RPA@r2SCAN gives PtSnSe$_4$ (C2/m) a formation energy per atom of -0.44 eV/atom.
r2SCAN+rVV10 predicts that PbFe4As10O22 (P-1) (+1% biaxial strain in the (001) plane, other dimensions held) (remark: not the ground state) has a largest local spin magnetic moment μ$_{spin}$ of 4.087 Bohr magnetons.
DFT-LDA gives Pb$_2$AuPt (P$\bar{3}$m1) (remark: without LO-TO splitting) an ω$_{max}$(Γ) of 176 1/cm.
GGA-PBEsol predicts that CoCaGe (P4/nmm) has a DOS near E$_F$ (about ±0.2 eV) of 0.775 states/eV per atom, an isotropic shear modulus μ (Hill approximation) of 38.46 GPa, a Young's modulus E in the Hill approximation of 95.60 GPa, a C11 of 144.8 GPa, a C12 of 38.99 GPa and a C13 of 49.21 GPa.
r2SCAN+D3(BJ) gives C2Cl3N (P21/c) (at 1.5 GPa) a m$_h$* (harmonic average over directions) of 2.770 m_0.
SevenNet-0 (machine-learned potential) gives Sc2SbPO6 (R3m) (remark: without LO-TO splitting) an ω$_{max}$(Γ) of 704 1/cm.
GGA-PBEsol gives PbHf$_6$As$_2$ (P3) (using the Hf$_6$GeAs$_2$ cell parameters) a calculated bandgap of 0.00 eV.
r²SCAN predicts that Al$_2$Ga$_2$NP$_3$ (Cm) has a conduction-band effective mass of 0.33 m_0.
HSE gives Al$_2$CdMn (I4/mmm) (using the MnGaAl$_2$ cell parameters) a total magnetic moment per atom of 0.87 Bohr magnetons per atom.
GGA-PBEsol gives CuAg$_2$NTe$_4$ (I$\bar{4}$) a DOS near E$_F$ (about ±0.2 eV) of 0.405 states/eV per atom.
PET-OMat-S (machine-learned potential) predicts that Ti4GeSSe9 (Cm) (remark: doubtful: it includes the strain energy of another functional's geometry) has a formation energy per atom of -0.91 eV/atom.
SevenNet-l3i5 (machine-learned potential) gives InAlPBi (P3m1) a volume of 30.2 A^3/atom.